Formula; Space group; System; Theory; Remark; Result
ordered TiNiSi0.5Ge0.5; P21/m; at a pressure of 8 GPa; r²SCAN; doubtful: the average over energy may be far from the value at the Fermi level itself, and can even change the other way; density of states within about 0.4 eV of the Fermi level 0.448 states/eV per atom
MnSc6GeN; F-43m; -; PET-OMat-S (machine-learned potential); -; "longitudinal speed of sound in a polycrystal 5.785 km/s; transverse speed of sound in a polycrystal 3.161 km/s; elastic Debye temperature 394.6 K"
Zn3Al3Si2TaO14; P321; -; r²SCAN; -; volume 10.6 Å³/atom
Ga2NiLu; Cmcm; -; GGA-PBEsol; -; volume 16.0 Å³/atom
C6H11NO5; P1; uniaxially strained by +0.5% along [010]; HSE06+BSE; -; "binding energy of the lowest direct exciton 3.189 eV; refractive index at 589 nm with excitons 1.657"
SnSr2O4; P21/c; uniaxially strained by +1.6% along [010]; GGA-PBEsol; -; volume 16.4 Å³/atom
HP1-SiS2; P21/c; under +3.6% shear between [010] and [100]; BLYP+D3; doubtful; mean electron mass 0.63 m_e
WO3; Pbcn; -2% biaxial strain in the (001) plane; GGA-PBEsol; doubtful; hole mass (harmonic mean over directions) 1.824 m_e